compound & space group & case & theory & result \\
\hline
La5N4F & Immm & neutral N vacancy, N-rich & r2SCAN & E$_{form}$ 3.6 eV \\
β-brass (CuZn) & - & (210)-oriented surface & r2SCAN & surface formation energy 1.5 J/m² \\
Ni$_3$Sb & Pm$\bar{3}$m & - & r2SCAN & compression modulus 184 GPa \\
MnIrSi & Pnma & - & r2SCAN, from the Fermi surface & mean free-carrier plasma frequency ω$_{pl}$ 0.50 eV \\